{"compound": "Pt₂Co₃Si₅", "space_group": "P4/mmm", "method": "PET-OMat-S (machine-learned potential)", "atomic volume [Å^3/atom]": 12.3}
{"compound": "MnRu2PdCo2", "space_group": "P4mm", "method": "HSEsol", "remark": "not the ground state", "net magnetization [μB per atom]": 1.92}
{"compound": "ZrTiPd2Si2", "space_group": "P-4m2", "method": "SevenNet-l3i5 (machine-learned potential)", "softest optical mode frequency at q = 0 (negative if unstable) [cm⁻¹]": 74.49}
{"compound": "GaAl₅P₅As", "space_group": "Pmm2", "system": "+4.5% shear strain between [001] and [010]", "method": "r2SCAN", "me* [m₀]": 0.33}
{"compound": "ordered Ba₀.₅Sr₀.₅Zn", "space_group": "R3m", "method": "PBEsol", "bulk modulus B0 [GPa]": 17}
{"compound": "AgLaSrSe₃", "space_group": "C2/m", "method": "HSEsol", "computed minimum direct band gap [eV]": 1.682}
{"compound": "C₃H₃BrN₂O₃", "space_group": "P2₁/m", "method": "r²SCAN+rVV10", "me* [m₀]": 4.09}
{"compound": "NiSrF₆", "space_group": "R3̄", "method": "LDA+U", "c11 [GPa]": 99.72, "c12 [GPa]": 65.09, "c13 [GPa]": 43.14, "c33 [GPa]": 97.54, "c44 [GPa]": 21.30}